Computed values

Na3IF2 (P-3m1); HSE06 (remark: without LO-TO splitting); highest optical phonon frequency at Γ 287 1/cm